Calculated properties

(111)-oriented fcc Au surface, film 11.8 angstroms in thickness by MS2 => near-Fermi-level density of states (DOS, window half-width ≈ 0.2 eV) 0.298 states/eV per atom
(110)-oriented Ni5Li4Ga surface (space group P4/m), film 17.5 angstroms in thickness by GGA-PBE => near-Fermi-level density of states (DOS, window half-width ≈ 0.2 eV) 0.630 states/eV per atom
(10-10)-oriented HfNbAlC surface (space group P-3m1), film 11.1 angstroms in thickness by r2SCAN meta-GGA => near-Fermi-level density of states (DOS, window half-width ≈ 0.2 eV) 0.533 states/eV per atom
PtSn4 (space group Ccce) by DFT-LDA => near-Fermi-level density of states (DOS, window half-width ≈ 0.2 eV) 0.350 states/eV per atom
(100)-oriented BaPtSi3 surface (space group I4mm), film 4.4 angstroms in thickness by AM05 => near-Fermi-level density of states (DOS, window half-width ≈ 0.2 eV) 0.520 states/eV per atom
(010)-oriented AuSe surface (space group C2/m), film 3.7 angstroms in thickness by revPBE => near-Fermi-level density of states (DOS, window half-width ≈ 0.2 eV) 0.211 states/eV per atom
HfTiGe2 (space group Amm2) by DFT-LDA => near-Fermi-level density of states (DOS, window half-width ≈ 0.2 eV) 0.438 states/eV per atom, Fermi-surface average of vF 4.032 10⁵ m/s
K, (0001) film, about 8 Å thick, with Cs for the outermost K by GGA-PBE => near-Fermi-level density of states (DOS, window half-width ≈ 0.2 eV) 1.246 states/eV per atom
CoSe (space group P63/mmc) by GGA-PBEsol => near-Fermi-level density of states (DOS, window half-width ≈ 0.2 eV) 0.921 states/eV per atom
NiSi2 (space group Fm-3m), (111) surface, 15.5 Å film by GGA-PBE => near-Fermi-level density of states (DOS, window half-width ≈ 0.2 eV) 0.321 states/eV per atom
hcp Pd (space group P63/mmc), (10-10) surface, 14.1 Å film by GGA-PBEsol => near-Fermi-level density of states (DOS, window half-width ≈ 0.2 eV) 2.079 states/eV per atom
1T-TaS2, freestanding sheet, layer count 4 by PBE+D3(BJ) => near-Fermi-level density of states (DOS, window half-width ≈ 0.2 eV) 0.478 states/eV per atom
(11-20)-oriented KTiSe2 surface (space group R3m), film 7.5 angstroms in thickness by GGA-PBEsol => near-Fermi-level density of states (DOS, window half-width ≈ 0.2 eV) 0.341 states/eV per atom, spin polarisation in the vicinity of the Fermi level 30.20 %, maximum local spin moment 0.873 Bohr magnetons
(010)-oriented Ti2HfCN2 surface (space group Imm2), film 6.5 angstroms in thickness by GGA-PBEsol => near-Fermi-level density of states (DOS, window half-width ≈ 0.2 eV) 0.308 states/eV per atom
(110)-oriented B2 LiAg surface, film 11.2 angstroms in thickness by r2SCAN meta-GGA (remark: doubtful) => near-Fermi-level density of states (DOS, window half-width ≈ 0.2 eV) 0.296 states/eV per atom
PdNiGe2 (space group Pmc21) by GGA-PBE => near-Fermi-level density of states (DOS, window half-width ≈ 0.2 eV) 0.289 states/eV per atom